crystal; symmetry; observed; method; ΔHf [eV per atom]
cesium sulfide (Cs2S); No. 194; Cs2S (Pnma): formation enthalpy = -339 kJ/mol (298 K); r2SCAN+rVV10; -1.2
Cs2NaAmF6; Fm-3m; -; r2SCAN; -3.4
Ba4Pd3Pt; No. 25; -; r2SCAN; -0.7
Ag4HgCl7; No. 2; -; r2SCAN+rVV10; -0.7
TlYGeBr6; P312; -; r2SCAN+rVV10; -1.3
MgHgI3; No. 12; -; r2SCAN+rVV10; -0.8
Sr2AuAl7; No. 115; -; r2SCAN; -0.4
C11H9Br3Cu2N2O2; No. 2; -; r2SCAN+rVV10; -0.2
Fe8SiO12; P21/m; -; r2SCAN+U; -1.8
Ag5Si2Te7; No. 9; -; r2SCAN+rVV10; -0.1
ScMg2ZrAg2Au2; No. 115; -; r2SCAN; -0.5
YAu3; No. 194; -; r2SCAN; -0.7